Calculated properties

With hybrid DFT (HSE06), we obtain for Na3LiSr2Se4 in Cm a hole mass (harmonic mean over directions) of 0.688 m_e, a shear modulus (Hill average) of 19.06 GPa, a Young's modulus (Hill average) of 47.53 GPa, a highest zone-centre vibration of the computed cell of 304.0 cm⁻¹, an energy of mixing from Li2SrSe2 and Na2SrSe2 in the P-3m1 structure of 15.48 meV/atom and a Poisson's ratio (Hill average) of 0.247. Calculations on CSi$_3$ in R$\bar{3}$m with DFT (r2SCAN) yield a density of states within about 0.2 eV of the Fermi level of 0.173 states/eV per atom. Calculations on PdPt5Ag2 in Immm with hybrid DFT (HSE06) (remark: without LO-TO splitting) yield a highest zone-center phonon of 217 cm-1. With SevenNet-0 (machine-learned potential), we obtain for Pb$_4$SbBiO in I4mm (remark: doubtful: it relaxed to a cell whose proportions differ from the given one's by over 8%) a volume of 30.0 Å³/atom. Calculations on CoAlSi in P2$_1$/m (at p = 3 GPa) with DFT (LDA) yield a volume of 12.7 Å³/atom. With DFT-PBEsol, we obtain for Mg$_4$AuAg$_2$ in R$\bar{3}$m a volume of 19.3 Å³/atom. Calculations on Pb$_2$Mg$_2$S$_3$Se in Pmm2 with DFT-PBEsol yield a volume of 29.1 Å³/atom. Calculations on Nb$_2$Pd in I4/mcm with DFT (r2SCAN) yield a lowest optical phonon at the zone centre (negative if imaginary) of 77.87 cm⁻¹. Calculations on NaIF$_6$ in R$\bar{3}$ with RPA@r²SCAN (remark: doubtful: it includes the strain energy of another functional's geometry) yield a formation energy of -1.84 eV/atom. Calculations on SrZnGa$_4$ in P6/mmm with DFT-PBEsol yield a density of states within about 0.2 eV of the Fermi level of 0.419 states/eV per atom, a Drude plasma energy (mean over directions) of 6.665 eV, a Drude plasma energy (in the basal plane) of 7.532 eV, a Drude plasma energy (along c) of 4.451 eV, a resistivity times mean free path, ρλ (mean over directions) of 10.92 10⁻¹⁶ Ω m² and a resistivity times mean free path, ρλ (in the basal plane) of 9.070 10⁻¹⁶ Ω m². Calculations on Zn$_4$Se$_3$Te in Cm with DFT (LDA) (remark: doubtful: it includes the strain energy of another functional's geometry) yield a formation energy of -0.56 eV/atom. Calculations on MoP2 in C2/m with HISS yield a volume of 14.1 Å³/atom.